Calculated properties

TiN(100), initially bare, with N swapped for 3 Cl at 5.6 nm⁻², recoil ejection of TiCl3 from the surface, T = 0 K, supercell area 0.71 nm², one trajectory following a 0.7788 eV outward normal recoil of the whole TiCl₃ species, with its Ti atom 1.39 Å deeper than the topmost atom and 2 Ti–Cl bonds to the surface
functional: r²SCAN molecular dynamics
remark: may be off, as the trajectory didn't conserve energy well
TiCl₄ exit angle relative to the normal as it clears the surface: 15 deg
E_trans,∥(TiCl₄) on clearing the surface: 0.01 eV
E_kin (rot. + vib.) of the outgoing TiCl₄ as it escapes the surface: 0.20 eV
slab kinetic energy at the moment of TiCl₄ escape: 0.11 eV
largest slab-atom displacement at the moment the ejected TiCl₄ comes clear: 0.18 Å

initially bare amorphous InGaZnO4, then modified (added HF: 3.4 per nm²), recoil ejection of InF from the surface, kick along the outward normal to the group InF as a whole, which has 4 In-O bonds to the surface and whose In lies 1.92 Å below the highest atom, 1.16 nm² cell at 0 K, one trajectory after a recoil of 13.99 eV
functional: r²SCAN molecular dynamics
remark: a learned potential made the glass
InF(OH) exit angle relative to the normal as it clears the surface: 5 deg
E_trans,∥(InF(OH)) on clearing the surface: 0.01 eV
E_kin (rot. + vib.) of the outgoing InF(OH) as it escapes the surface: 0.66 eV
slab kinetic energy at the moment of InF(OH) escape: 2.05 eV
largest slab-atom displacement at the moment the ejected InF(OH) comes clear: 3.16 Å